Simulation summary

Crystal; Symmetry; Case; Theory; Result
Hg2NbF6; P-31m; (10-10) surface, 13.0 Å film; GGA-PBEsol; mean density of states in a window of roughly ±0.2 eV centred on EF 0.104 states/eV per atom
(0 1 0) AlZnZr2 surface; No. 38; film thickness 10.1 Å; GGA-PBEsol; mean density of states in a window of roughly ±0.2 eV centred on EF 1.138 states/eV per atom
(1 1 0) La5As4S surface; No. 139; film thickness 9.1 Å; r²SCAN; mean density of states in a window of roughly ±0.2 eV centred on EF 0.284 states/eV per atom
MnAu2Zn; Fm-3m; -; r²SCAN; "mean density of states in a window of roughly ±0.2 eV centred on EF 0.340 states/eV per atom; average Fermi velocity 10.49 10⁵ m/s; spin polarization near EF -23.03 %; maximum site-projected spin moment 4.252 Bohr magnetons"